{"formula": "Tl3LaPu2S6", "sg": "C2/m, No. 12", "xc": "HSE06", "computed band gap [eV]": 2.65}
{"formula": "La2Co2Ge", "sg": "C2/c, No. 15", "xc": "r²SCAN", "resistivity times mean free path along worst axis [×10⁻¹⁶ Ω m²]": 47.4}